First-principles data

compound; space group; case; method; result
Cd₉Hg₆Te₂Se₁₃; Cm, no. 8; closely spaced dopants; hybrid DFT (HSE06); "theoretical largest energy gap near the Fermi level 0.734 eV; theoretical energy gap between occupied and unoccupied states 0.734 eV; defect–defect interaction energy (negative if attractive) -0.075 eV"
gamma′-TaCo₃; -; substitutional Au on the Co site, 1/24 substitution; HSE12; density of electronic states g(E) within roughly 0.4 eV on either side of the Fermi level 0.357 states/eV per atom
CaF2-type NiSi₂; -; substitutional Be on the Ni site, 1/8 substitution; hybrid DFT (HSE06); density of electronic states g(E) within roughly 0.4 eV on either side of the Fermi level 0.232 states/eV per atom
Co₂Cu₂Ni₃; P-1, no. 2; -; hybrid DFT (HSE06); total magnetic moment per atom 0.9 μ_B/atom
PtNiAl₂; I-4m2, no. 119; substitutional Ag on the Pt site, 1/9 substitution; MACE-MPA-0 (machine-learned potential); substitutional energy 2.0 eV
TeSeF; P-1, no. 2; 2D slab, 1-layer slab; HSE06+D3(BJ); cleavage energy 0.5 J/m^2
CoPtNi₂ (100) surface; I-4m2, no. 119; 5.4 Å thick film; DFT (r2SCAN); surface energy γ 2.3 J/m^2
Si2CGe; Cm; (010) surface, 5.0 Å film; DFT (r2SCAN); theoretical band gap 0.0 eV
Sc₂In₃GaN₆; P3m1, no. 156; neutral Ga-on-Sc antisite (site 1 of 2), 36-atom simulation cell; hybrid DFT (HSE06); "average outward relaxation of the first-neighbor shell around the defect -0.057 angstrom; maximum atomic displacement in the host lattice 0.078 angstrom"
ScCu₂Si; Cmcm, no. 63; neutral Si monovacancy, 32-atom simulation cell, with respect to the elemental phases; SevenNet-0 (machine-learned potential); ΔEf 2.0 eV
Li4SrBi2; R-3m; neutral Bi vacancy, 49-atom cell; DFT (r2SCAN); "average outward relaxation of the first-neighbor shell around the defect 0.009 angstrom; maximum atomic displacement in the host lattice 0.243 angstrom"
Fe5Co2Pt2Ni; P4mm; (110) surface, 7.6 Å film; DFT (PBEsol); work function 5.0 eV
BeHgS₂ (010) surface; Pmn2₁, no. 31; 22.9 Å thick film; DFT (PBEsol); surface energy γ 0.3 J/m^2
tetragonal Cu₂CdGeSe₄; -; substitutional P on the Se site, 1/16 substitution; DFT (PBEsol); substitutional energy 0.8 eV
Mg2AgGaSe4; I-42m; Au substituting for Ag, 1 in 8; DFT (r2SCAN); "lattice constant a 6.005 angstrom; c-axis lattice parameter 11.34 angstrom; mean distance between the dopant and its 4 nearest neighbours 2.646 angstrom; volumetric strain based on volume per atom -0.125 %"
CsSnBi (10-10) surface; P6₃mc, no. 186; 7.9 Å thick film; DFT (PBEsol); surface energy γ 0.4 J/m^2